DFT results

crystal & symmetry & method & ΔHf [eV per atom] \\
\hline
NbWSi₂C₄ & P3m1 & DFT (r2SCAN) & 0.0 \\